formula; case; theory; remark; E_z in the film (+z along the out-of-plane polarization) [MV/cm]
a shorted capacitor of wurtzite Al0.67Sc0.33N (0001) between Mo(110) electrodes; 8 cation planes thick, ordered alloy with zigzag chains of the rarer cation, bcc Mo strained to fit the film, abrupt single-domain model, with Sc in place of all the outermost cations at its top interface, polarized toward the top interface; TASK on r2SCAN+rVV10 geometries; not checked against measurements; 7.7